At the PBEsol ΔSCF on r²SCAN+rVV10 geometries level, an N atom (in C2H6N; bonded to 2 C, and to Hf of the surface) of reacted SiH(NMe2)3 (split into C4H13N2Si (on Hf and O) and C2H6N (on Hf)) on bare monoclinic HfO2(001) (coverage 0.95 per nm²) (remark: its lab check passed, but had no case like this; the surface is metastable, as it has a lower form; other products may be lower) shows an E_B(N 1s) (adsorbate-free surface E_vac = 0, calibrated to one experimental line) of 403.16 eV.
According to rev-vdW-DF2, the band of the scissor of NH2 bonded to N (one mode per cell) at the reacting site after the step O-MoCl4* + N2H4 → O-MoCl3(NHNH2)* + HCl (earlier: MoCl5 binds at O-H and loses Cl as HCl) on alpha-cristobalite SiO2 (101) surface carrying 4.9 × 10¹⁴ single silanols/cm² (simulation cell of 1.6 nm²) (remark: such values missed their lab check in r2SCAN+rVV10; the product may have lower forms) has an ω_harm of 1603 cm⁻¹.
At the HSE06 ΔSCF on r²SCAN+rVV10 geometries level, a C atom (bonded to 3 H and C; one of 2 alike) of intact adsorbed ZnEt2 on β-Si3N4(10-10) with 4.5 NH2 and 4.5 NH per nm² (coverage 0.76 per nm²) (remark: not checked against measurements) shows a C 1s core-level shift (CLS) relative to C bonded to 3 H and C in gas-phase ZnEt2 of -1.75 eV.
At the rev-vdW-DF2 level, Ir(C2H4)Cp adsorbed on Ir(211) precovered with 4.4 CO per nm² (A = 1.82 nm²) (remark: this method missed its lab check on clean surfaces) shows a formation energy referenced to solid Ir and gas-phase CH4 and H2 of 5.40 eV.
At the r²SCAN on r²SCAN+rVV10 geometries level, 2H-MoS2:I (P63/mmc, [I] = 7.7×10²⁰ cm⁻³, 2.08% of S sites) (bulk layered material, ordered neutral dopants, lattice constants fixed at pristine r2SCAN+rVV10 values, SOC neglected) (remark: not checked against measurements; its carriers are neither clearly free nor bound) shows a doping-induced valence band edge shift (aligned at the host cores) of -0.012 eV, a band-unfolding weight of the VBM state of 98 %, a proportion of the VBM wavefunction residing on I of 0.2 %, a minority-minus-majority spin splitting of the valence band maximum (VBM) of 0.017 eV, a doping-induced conduction band edge shift (aligned at the host cores) of -0.088 eV and a retained spectral weight at the conduction band minimum (CBM) of 88 %.
At the binary-encounter-Bethe (BEB) theory on G0W0 levels//ωB97X-D3(BJ) level, gaseous W(PH3) (name: (phosphine)tungsten) (remark: not checked against measurements; a ground state's spin is unsure) shows a total electron-impact ionization cross section at 50 eV of 14.4 Å², a total electron-impact ionization cross section at 70 eV of 14.0 Å², a total electron-impact ionization cross section at 100 eV of 12.7 Å², a total electron-impact ionization cross section at 200 eV of 9.30 Å², a total electron-impact ionization cross section at 500 eV of 5.16 Å² and a total electron-impact ionization cross section at 1000 eV of 3.06 Å².
At the rev-vdW-DF2 level, BH3* on Br-precovered Mo(321), 6.3 Br nm⁻² (A = 1.11 nm²) shows a net atoms-in-molecules (AIM) charge of the adsorbate of -0.79 e, a ΔΦ_ads of 0.11 eV and a wavenumber of the stiffest harmonic adsorbate mode of 2052 cm⁻¹.
According to ωB97M-V/SMD//B3LYP-D4 with no outer waters, the aqueous conversion of [Mn(C6H4O2)2(H2O)]²⁻ (distorted trigonal bipyramidal, sextet, ligand bound by 4 phenolic O) to [Mn(C6H4O2)2(H2O)2]²⁻ (square pyramidal, sextet, ligand bound by 3 phenolic O) (balanced by liquid water; ligand, in any protonation state: catecholate) (remark: not checked against measurements) has a standard Gibbs energy change at 25 °C of 17.5 kJ/mol.
At the r²SCAN on HSE06 geometries level, the aluminum–strontium complex (Al_La–Sr_La) in hexagonal lanthanum oxide (space group P-3m1) (charge 0, spin 1/2, about C1 symmetry, nucleus: La with 7 O at 2.33 to 2.70 Å, 2.63 Å from the atom with the most spin) (remark: a lower, rearranged state exists; the isotropic part lacks core polarization) shows an isotropic part of the ¹³⁹La hyperfine tensor of 15.1 MHz and a b(¹³⁹La) (A∥ = a_iso + 2b) of 27.7 MHz.
According to harmonic transition-state theory on r²SCAN+rVV10//rev-vdW-DF2, cyclo[C(CH3)CH2CH2CH2CH2]* → cyclo[C(CH3)CH2CH2CH2CH]* + H* on Hf/N-terminated HfN(100) (remark: the same calculation in rev-vdW-DF2 missed its lab check on barriers) has a 200 °C forward rate constant, log10(k/s⁻¹) of 1.1, a 300 °C forward rate constant, log10(k/s⁻¹) of 3.2, a 400 °C forward rate constant, log10(k/s⁻¹) of 4.8 and a log10 of the reverse rate coefficient in s⁻¹ per surface site at 300 °C, for unit coverages of the reacting species of 1.3.
According to r2SCAN meta-GGA, Si,Ti-codoped polar orthorhombic ZrO2 (Pca2₁) with 3.12% Si and 3.12% Ti on the cation sites (fully relaxed Zr30SiTiO64 supercell, one special quasi-random structure) (remark: not checked against measurements; the polar phase is strongly distorted) has an a lattice parameter of 5.302 Å, a b-axis length of 5.072 Å and a c-axis lattice constant of 5.085 Å.
At the DD-PBE0 level, an O vacancy in amorphous In-Ga-Sn-Zn oxide (In:Ga:Sn:Zn = 2:1:1:2) (average over sites, Fermi energy at the conduction band bottom, with respect to ½O2) (remark: a learned potential made the glass; not checked against measurements; some of its traps are shallow in r2SCAN, and may ionise in a larger cell) shows a formation energy of the defect in the 0 charge state of 3.51 eV.
At the r²SCAN on HSE06 geometries level, the germanium–magnesium complex (Ge_C–Mg_C) in cubic C (carbon) (space group Fd-3m) (charge -1, spin 1/2, about Cs symmetry, nucleus: Mg with 9 C at 1.81 to 2.22 Å and 1 Ge at 2.25 Å, part of the defect, 1.81 Å from the atom with the most spin) shows a ²⁵Mg quadrupolar coupling constant C_Q of -17.3 MHz and a site spin magnetisation (Voronoi-cell integration) of 0.020 electrons.
According to LAK on r²SCAN geometries, an O atom (bonded to 1 Ga and 2 Zn; 3.34 Å from the defect) at an O vacancy (charge 0; the missing O was bonded to 4 Zn; nearest metals Zn at 1.5 Å, Zn at 1.6 Å, Zn at 1.7 Å, Zn at 2.9 Å and Zn at 3.2 Å) in In-Ga-Zn oxide (amorphous, 5:1:6 metal atomic ratio) (remark: such values missed their lab check; a learned potential made the glass) has a C_Q(¹⁷O) of 4.72 MHz.
At the r²SCAN+rVV10 level, the band of the symmetric Ti-Cl stretch of Cl bonded to Rh and Ti (one mode per cell) at the reacting site before the step TiCl3* → TiCl2* + Cl* (earlier: TiCl4 dissociates at its bond to Cl) on bare Rh(111) (1.0 nm² cell) (remark: not checked against measurements) shows an integrated IR absorption intensity per cell, polarised along the surface normal of 15 km/mol.
At the r²SCAN+rVV10 level, polar orthorhombic (Pca21) ZrO2 with Pr on 6.25% of the cation sites and compensating vacancies on 1.56% of the O sites (stress-free, one quasi-random Zr30Pr2O63 cell, uniform polarization reversal through the tetragonal structure) shows a mean anion displacement relative to the cations of 0.517 Å and a path-averaged effective charge of an anion of -1.97 e.
At the r2SCAN meta-GGA level, an H on metal at an O vacancy holding one H (charge +1) in amorphous Ga2O3 (remark: such values missed their lab check, which had only other elements; a learned potential made the glass; some sites include a lasting rearrangement of the glass) shows an absolute ²H quadrupole coupling constant C_Q, averaged over 24 sites of 0.074 MHz, a min abs(C_Q) for ²H over 24 sites of 0.050 MHz, a largest absolute ²H quadrupole coupling constant C_Q among 24 sites of 0.094 MHz, a 1σ width of the distribution of ²H quadrupolar coupling (C_Q) magnitudes over 24 sites of 0.011 MHz, a ²H NQCC magnitude abs(C_Q), averaged over the 8 sites where it is bonded to 1 Ga of 0.078 MHz and a ²H NQCC magnitude abs(C_Q), averaged over the 15 sites where it is bonded to 2 Ga of 0.072 MHz.
At the r2SCAN meta-GGA level, an O atom (bonded to 3 Ga; 2.82 Å from the defect) at an O vacancy (charge +2; the missing O was bonded to 1 In and 2 Ga; nearest metals In at 1.9 Å, Ga at 2.0 Å, Ga at 2.6 Å, Ga at 2.7 Å and In at 3.3 Å) in amorphous oxide of In and Ga in the atomic ratio 1:5 (remark: not checked against measurements; a learned potential made the glass; includes a lasting rearrangement of the glass; without the cell's charged background, about 0.2 eV higher per unit of positive charge; with the core hole its sign may differ) shows an O 1s binding energy shift without final-state effects, relative to the O average in the defect-free film of 0.10 eV and an initial-state O 1s core-level shift (CLS) from the same atom's binding energy in the pristine structure of -0.32 eV.
At the ωB97M-V/SMD//B3LYP-D4 level, the aqueous cleavage of the Si-O bond of SiF3-OHf(OH)3 (a cluster model of a silicate of Hf) by HF (3 further explicit waters, etchant at 1 mol/L, associative path) (remark: this method missed its lab check; includes the metal's uptake of water; the metal may hold too few waters; forms with a further bridge, which can be much lower, were left out) shows a Gibbs energy ΔG at 25 °C of the third intermediate (an adduct) referenced to infinitely separated reactants of -64.6 kJ/mol, a ΔG of adduct intermediate IM4 with respect to the separate reactants at 25 °C of -63.0 kJ/mol, a free energy of TS5 (Si-O bond breaking) at 25 °C with respect to the separated reactants of -39.2 kJ/mol and a free energy of the product complex with respect to the isolated reactants at 25 °C of -58.6 kJ/mol.
According to r²SCAN with HSE06 band edges, Gd on Ta's site in Aurivillius-phase SrBi2Ta2O9 (space group Cmc21) (remark: the host's gap is unsure; the carriers probably lie mostly on the host's atoms; 4f levels left out) has a trap level E_t − E_v (0/2-) of 1.13 eV and a trap depth E_c − E_t (0/2-) of 2.63 eV.
According to r2SCAN meta-GGA, an O atom (neighbours Zn at 1.89 Å (which has 3 O), Zn at 1.91 Å (3 O), Zn at 1.95 Å (4 O), Zn at 2.13 Å (4 O); 2.73 Å from the defect) at an O vacancy (charge +2; the missing O was bonded to 1 Ga and 2 Zn; nearest metals Ga at 2.3 Å, Zn at 2.4 Å, Zn at 2.9 Å, Ga at 2.9 Å and Ga at 3.1 Å) in amorphous oxide of Ga and Zn in the atomic ratio 1:1 (remark: not checked against measurements; a learned potential made the glass; without the cell's charged background, about 0.2 eV higher per unit of positive charge; with the core hole its sign may differ) has an O 1s binding energy shift without final-state effects, relative to the O average in the defect-free film of 0.35 eV and an initial-state O 1s core-level shift (CLS) from the same atom's binding energy in the pristine structure of 0.67 eV.
According to HISS, a Si dangling bond (backed by three C) with B in place of the Si near the interface of SiO2 on the polar faces of 4H-SiC (model 3) (interface 1 (SiO2 on the silicon face, (0001), of 4H-SiC), 0.7 Å into the 4H-SiC) (remark: one site in one model; one charge is only metastable; the same calculation in HSE06 missed its lab check) has a Fermi level above the 4H-SiC VBM at which charge states -1 and -2 have equal formation energy of 4.25 eV.
According to ωB97M-V/SMD//B3LYP-D4, the second transition state in the aqueous cleavage of the Si-N bond of Si(NH2)3-NH2 (a cluster model of silicon nitride) by water (1 further explicit water, in pure water, associative path; at this point: Si-N breaks) has a Wiberg bond order between the central Si and the leaving N of 0.15, a charge of the central Si in Knizia's intrinsic atomic orbital scheme of 1.77 e and a net atomic charge of the leaving N from IAO population analysis of -0.83 e.
According to r²SCAN+rVV10 with PBEsol's Born charges and ε∞, perovskite-phase BaZrO3 with 2 aluminum substituted for zirconium and 1 oxygen vacancy for every 8 formula units (lowest-energy ordering among those sampled, stress-free, SG Amm2, pseudocubic lattice parameters a ≤ b ≤ c, single domain at 0 K under clamped (fixed-strain) conditions) (remark: this method missed its lab check; its symmetry isn't settled) has a lowest principal static dielectric constant of 35.9, a second-largest principal static dielectric constant of 36.1 and a largest principal static dielectric constant of 43.7.